Simulation summary

We ran r2SCAN+rVV10 on a FePt(101)/CaCd2Sb2(0001) junction (remark: this method failed a lab check: work of separation) and found that its ideal work of separation (W_sep) is 1.67 J m-2.
We ran r2SCAN+rVV10 on a CuAlTe2(110)/MoSe2(0001) junction and found that its ideal work of separation (W_sep) is 0.218 J m-2, its shortest distance across the interface is 3.57 Å and its interface dipole Δ is -0.121 eV.
We ran r2SCAN+rVV10 on a PrPt2(111)/InSe(0001) [P6_3/mmc] junction (remark: this method failed a lab check: work of separation) and found that its ideal work of separation (W_sep) is 1.48 J m-2.
When a Fe3C(110)/RbYS2(10-14) junction is calculated with r2SCAN+rVV10 (remark: this method failed a lab check: work of separation), the ideal work of separation (W_sep) is 1.35 J m-2.
When a KHoS2(0001)/ZnSe(111)A junction, coincidence cell 2 is calculated with r2SCAN+rVV10, the ideal work of separation (W_sep) is 0.344 J m-2, the shortest distance across the interface is 3.20 Å and the interface dipole Δ is -1.74 eV.
When Cu2O(110) deposited on BiSe2(100) is calculated with r2SCAN+rVV10 with HSE06 band edges, the valence-band offset (Cu2O minus BiSe2) is 0.223 eV and the conduction-band offset (Cu2O minus BiSe2) is 1.23 eV.
We ran r2SCAN+rVV10 with HSE06 band edges on InS(100) deposited on Si(110) and found that its valence-band offset (InS minus Si) is -1.38 eV and its conduction-band offset (InS minus Si) is -0.606 eV.
We ran r2SCAN+rVV10 on a Sn(100)/YB6(111) junction and found that its ideal work of separation (W_sep) is 0.971 J m-2, its shortest distance across the interface is 2.44 Å and its Φ(Sn) − Φ(YB6) is -0.0652 eV.
We ran r2SCAN+rVV10 with HSE06 band edges on RbLuS2(0001) deposited on CeO2(111) and found that its valence-band offset (RbLuS2 minus CeO2) is 2.39 eV and its conduction-band offset (RbLuS2 minus CeO2) is 2.15 eV.
We ran r2SCAN+rVV10 on monolayer MoSSe (Se side down) on Mg(0001) and found that its rigid work of separation is 0.504 J m-2, its sheet-to-surface distance is 2.80 Å, its work function Φ of the contact is 3.85 eV and its shift of the vacuum level caused by the 2D overlayer is 1.09 eV.
We ran r2SCAN+rVV10 on CdCl2 on WSSe and found that its interlayer binding energy is 12.6 meV Å⁻², its separation between the two sheets is 3.48 Å and its interface dipole Δ is -0.0492 eV.
When Ni(111) bonded to ZrO2(100) (polar orthorhombic hafnia type) is calculated with r2SCAN+rVV10, the separation between the metal and substrate slabs is 1.57 Å.